Computed values

compound	space group	case	functional	remark	energy of substitution [eV]
TaSiAs	P4/nmm	Ge substituting for Si, 1 in 8	AM05	doubtful: it includes the strain energy of another functional's geometry	0.64
AlTaO4	Cmmm	Si substituting for Al, 1 in 4	r²SCAN	-	1.91
Sn3S5Se	P3m1	As substituting for S (site 5 of 5), 1 in 20	r²SCAN+rVV10	doubtful: it includes the strain energy of another functional's geometry	2.26
TiTaSi4	C2, no. 5	Al on the Si site (Al_Si) (site 4 of 4), 1 in 20	GGA-PBEsol	doubtful: it includes the strain energy of another functional's geometry	-0.17